When tetragonal NaZnAs (P4/nmm) (biaxial ε∥ = +2.25%, (001) plane) is calculated with DFT-PBE, the softest optical mode frequency at q = 0 (negative if unstable) is 38.51 cm^-1.

When tetragonal NiCu2Zn (P4/mmm) is calculated with PET-OMat-S (machine-learned potential), the softest optical mode frequency at q = 0 (negative if unstable) is 158.6 cm^-1.

When GeSi9 (I-4m2) is calculated with GFN1-xTB (tight binding), the softest optical mode frequency at q = 0 (negative if unstable) is 81.98 cm^-1.

We ran SevenNet-0 (machine-learned potential) on a sheet of PtSe (on the lattice of PtTe) and found that its softest optical mode frequency at q = 0 (negative if unstable) is 54.19 cm^-1.